Computed values

According to MACE-MPA-0 (machine-learned potential), hexagonal Pd₇Al₂Ga₂ [No. 187] has a modulus of rigidity (Hill average) of 16.61 GPa, a VRH Young's modulus of 47.79 GPa, a C11 of 189.0 GPa, a C12 of 151.9 GPa, a C13 of 75.67 GPa and a C33 of 198.4 GPa.

At the MACE-MPA-0 (machine-learned potential) level, hexagonal Zr₄ZnPbC₂ [No. 187] shows a modulus of rigidity (Hill average) of 57.17 GPa, a VRH Young's modulus of 145.9 GPa, a C11 of 219.8 GPa, a C12 of 92.68 GPa, a C13 of 58.41 GPa and a C33 of 149.1 GPa.